First-principles data

compound; symmetry; system; method; remark; result
CdIn4P4S; R3m; Al substituting for In (site 4 of 4), 1 in 16; GW (G0W0 from PBE); -; "computed widest band gap in the vicinity of the Fermi level 1.153 eV; computed gap between the highest occupied and lowest unoccupied levels 1.153 eV"
TlCdBr3; Pnma; (010) surface, 8.2 Å film; DFT (PBEsol); doubtful: a label or description may not fit the structure that was computed; specific surface energy 0.18 J/m2
(010) Si3CSn2 surface; Cm; 5.8 Å thick; HSE06 hybrid DFT; -; computed energy gap 0.00 eV
Ca3Cu7ZnAg; R-3m; -; PET-OMAD-S (machine-learned potential); -; cell volume per atom 16.2 Å³ per atom
BaMnPtO6; P312; -; SCAN+rVV10; -; largest local magnetic moment (spin contribution) 2.527 Bohr magnetons
HfZr2Ti2N5; I4mm; neutral Ti vacancy (site 1 of 2), 50-atom cell; HSE12s; -; electronic density of states near the Fermi level (within about 0.4 eV) 0.283 states/eV per atom
Ti3In; Fm-3m; neutral interstitial nitrogen atom, supercell of 32 atoms, under titanium-rich conditions; r2SCAN meta-GGA; -; defect formation energy -2.55 eV
Sb2AsS2; C2/m; lead incorporated on the arsenic sublattice, 1 out of 6; r²SCAN+D3(BJ); -; "unit-cell edge length a 11.01 Å; lattice parameter b 3.989 Å; unit cell dimension c 12.45 Å; ⟨dNN⟩ (dopant site, 3-fold coordination) 2.875 Å; relative change in volume per atom 2.005 %"
(11-20) Zr2WVC4 surface; R3m; 7.9 Å thick; DFT (PBEsol); -; specific surface energy 2.98 J/m2
LiMgBN2; I-4m2; -; DFT (PBEsol); -; cell volume per atom 12.6 Å³ per atom
(100) MoCoNi2 surface; I4/mmm; 8.7 Å thick; mBEEF; doubtful: it includes the strain energy of another functional's geometry; specific surface energy 2.82 J/m2
Ti3S; Cmcm; chlorine incorporated on the sulfur sublattice, 1 out of 6; DFT (PBEsol); -; electronic density of states near the Fermi level (within about 0.4 eV) 0.820 states/eV per atom
(010) Sr2AgZn surface; Amm2; 6.8 Å thick; optB88-vdW; -; vacuum work function 2.04 eV
(010) In2Al2PSb3 surface; Cm; 6.6 Å thick; DFT-LDA; doubtful: it includes the strain energy of another functional's geometry; specific surface energy 0.67 J/m2
(11-20) MoCrC surface; P3m1; 7.3 Å thick; r2SCAN meta-GGA; -; electronic density of states near the Fermi level (within about 0.2 eV) 0.808 states/eV per atom
Li2AgScBi2; Cm; -; DFT (PBEsol); doubtful: the average over energy may be far from the value at the Fermi level itself, and can even change the other way; electronic density of states near the Fermi level (within about 0.4 eV) 0.299 states/eV per atom
Sc6ReO12; R-3; neutral vacant scandium site, cell size N_atoms = 38; HSE12s; -; "computed widest band gap in the vicinity of the Fermi level 2.498 eV; computed gap between the highest occupied and lowest unoccupied levels 2.498 eV; total spin moment ms of the cell 1 Bohr magnetons; largest local magnetic moment (spin contribution) 0.828 Bohr magnetons"
Cs2GeBrCl4I; I4mm; -; PET-OMat-S (machine-learned potential); -; "single-crystal elastic constant C44 4.30 GPa; ω_max(Γ) of the simulation cell 265.6 cm^-1; Cs2GeCl5I–Cs2GeBr5I mixing energy (I4mm endmembers as reference) 0.847 meV atom⁻¹; Poisson's ratio (Voigt–Reuss–Hill average) 0.276; polycrystalline longitudinal sound velocity 1.975 km s⁻¹; polycrystalline shear wave velocity 1.099 km s⁻¹"
Ga4Se3S; C2/m; -; MACE-MPA-0+D3(BJ) (machine-learned potential); -; "Hill-averaged shear modulus GH 22.33 GPa; Hill-averaged Young's modulus 56.30 GPa; Poisson's ratio (Voigt–Reuss–Hill average) 0.261"
(100) Cd2SeTe surface; P4/nmm; 6.2 Å thick; vdW-DF3-opt2; -; vacuum work function 5.14 eV
(100) CoNiInSb surface; P21; 14.6 Å thick; r²SCAN+rVV10; -; electronic density of states near the Fermi level (within about 0.2 eV) 0.613 states/eV per atom
Al4Si; I4/m; (100) surface, 12.5 Å film; DFT-LDA; doubtful: it includes the strain energy of another functional's geometry; specific surface energy 1.14 J/m2
GeTe; P3m1; sheet, 1 layer; rVV10; doubtful; ionization energy 5.44 eV
(001) Pb3SeTe2 surface; Immm; 13.4 Å thick; SevenNet-0 (machine-learned potential); -; specific surface energy 0.20 J/m2
VPt8; I4/mmm; Ge substituting for Pt (next to 10 Pt and 2 V), 1 in 24; r2SCAN meta-GGA; -; electronic density of states near the Fermi level (within about 0.4 eV) 0.904 states/eV per atom
LuBiO4; C2/c; -; HSE06 hybrid DFT; -; formation energy -1.98 eV/atom
(110) B2 FeSi surface; -; 9.7 Å thick; HISS; -; vacuum work function 4.81 eV
Au2Sb; P63/mmc; tin incorporated on the antimony sublattice, 1 out of 8; rMS-RPBEl; doubtful: it includes the strain energy of another functional's geometry; energy of substitution -0.32 eV
Sc2BiS; C2/m; -; r2SCAN meta-GGA; -; ΘD (elastic) 328.0 K
(010) Au3Ag4 surface; Immm; 6.1 Å thick; MACE-MPA-0 (machine-learned potential); -; specific surface energy 0.82 J/m2
CuGaGe3; P3121; -; optPBE-vdW; doubtful: it includes the strain energy of another functional's geometry; formation energy 0.18 eV/atom
AgZn4; I4/m; (110) surface, 8.7 Å film; DFT (PBEsol); -; specific surface energy 1.13 J/m2